Computed values

3C-SiC [F-43m], Sc on C's site | DFT (r2SCAN) | distance from the Sc atom to its nearest neighbour, Si (charge +4) 2.37 Å | displacement of the Sc atom from the lattice site (charge +4) 1.08 Å | distance from the Sc atom to its nearest neighbour, Si (charge +3) 2.35 Å | displacement of the Sc atom from the lattice site (charge +3) 1.08 Å | distance from the Sc atom to its nearest neighbour, C (charge +2) 2.19 Å | displacement of the Sc atom from the lattice site (charge +2) 1.21 Å